PBE run on Ag2AuSn in Pmm2, at the lattice parameters of Ag2CuSn finished: density of states within about 0.2 eV of the Fermi level = 0.257 states/eV per atom
PBE run on Ba2SiN2Cl2 in C2/m, at p = 2 GPa finished: volume = 25.7 Å³ per atom
r²SCAN run on RhCu2Al3 in Fmm2, at 5 GPa finished: longest distance from Cu to its first shell of neighbours = 2.638 Å, change in volume = -3.574 %
SevenNet-0 (machine-learned potential) run on Cd2CuGeO4 in Cm (remark: without LO-TO splitting) finished: top optical phonon = 629 cm⁻¹